Simulation summary

Compound & System & Theory & Remark & Log10 of the backward rate constant in s⁻¹ (300 °C, per site at unit coverages) \\
\hline
detachment of acac from SiH$_3$ in SiH$_3$OC(CH$_3$)(CHC(CH$_3$)(O))* on Rh(211), with both fragments remaining adsorbed & acac: acetylacetonate & harmonic transition-state theory on rev-vdW-DF2 & this method missed its lab check on barriers; a bond is so stretched that an adsorbate may be little more than its pieces; the path may rise further; it probably has a faster way to split; only an estimate, as no saddle converged; further bonds break past the saddle & -4.1 \\